- LiZn₃ (P6₃/mmc, hexagonal): r2SCAN N(E) within ~0.2 eV of E_F 0.231 states/eV per atom
- FeIr2Al3 (P4/mmm): MACE-MPA-0 (machine-learned potential) ΔE_f -0.77 eV atom⁻¹
- Si3C2Ge (Imm2): HSEsol+SOC average volume per atom 12.9 Å³/atom
- AlGeTe₃ (P3̄1m, trigonal): LDA bulk elastic modulus 30 GPa
- Ca2BiBr (R-3m), -1% uniaxial strain along [0001]: PBEsol calculated bandgap 0.53 eV
- MgCu2SiSeTe3 (Cm), +0.75% biaxial strain in the (001) plane: PBEsol average volume per atom 25.8 Å³/atom
- CaMgS₂ (R3̄m, rhombohedral): PBEsol bulk elastic modulus 69 GPa
- PtAl₄ (I4/mmm, tetragonal): MS1 calculated bandgap 0.00 eV